Calculated properties

F on O's site next to Zn on Sn's site in rutile SnO2 (space group P42/mnm) (charge 0, spin 1/2, about Cs symmetry, nucleus: Sn with 6 O at 2.03 to 2.09 Å, 4.8 Å from the atom with the most spin, mean of 2 alike) was studied in r²SCAN on HSE06 geometries (remark: the isotropic part lacks core polarization), where its isotropic component of the tin-119 hyperfine tensor equals 28.2 MHz and its A_dip(¹¹⁹Sn) (A∥ = A_iso + 2A_dip) equals -0.95 MHz.